B3As2Sb (Cm) by PBE → formation energy 0.2 eV/atom
ordered RuGe0.5Si0.5 (P21) by PET-OMat-S (machine-learned potential) → bulk modulus 179 GPa
PbMgO2, ultrathin sheet, both in-plane lattice constants changed by +3% by PBE0@PBE (remark: doubtful) → ionization energy 5.8 eV
ScSbSTe2, ultrathin sheet by PBE (remark: doubtful) → electron affinity 3.4 eV